## substitutional Co on Si sites at the (101) twin boundary of MnP-type NiSi, Γ = 1/1.01 atoms/nm²
r2SCAN results
remark: not checked against measurements; the solute relaxes over 1 Å off that site
impurity segregation energy at the most favourable site with respect to a substitutional lattice site in bulk NiSi (negative = exothermic): -0.07 eV

## Pnma NiSi(010) ∥ TaN(0001) (WC-type, Ta-terminated) coincidence interface with P on an Si site, one impurity atom per 1.42 nm², near-coincidence match of 5:19 surface cells, in-plane rotation 7.4°, misfit accommodated by straining TaN 3.5% and -3%
r2SCAN results
remark: not checked against measurements; an idealized interface, with no sites tried inside the TaN
impurity segregation energy at the most favourable site with respect to a substitutional lattice site in bulk NiSi (negative = exothermic): -0.41 eV